clean (0001) surface of ruthenium, etch step HF(g) → F (on 3 Ru) + H (on 3 Ru) (HF breaking its H-F bond), A = 1.01 nm² per surface cell
functional: rev-vdW-DF2//r2SCAN+rVV10
remark: not checked against measurements
intrinsic barrier from the adsorbed state: 0.36 eV
relative energy of the transition state, with the separated reactants as zero: 0.15 eV
activation barrier in the reverse direction: 1.06 eV
effective activation energy Ea,eff (largest uphill climb from any state to a later one): 0.36 eV